rocksalt HfN (space group Fm-3m, cubic), (001) biaxial strain, ε∥ = -1.5%, ε⊥ = 0 / PBEsol / calculated band gap: 0.0 eV; vs measured: unstrained HfN (Fm-3m): band gap = 0 eV (a metal, no gap)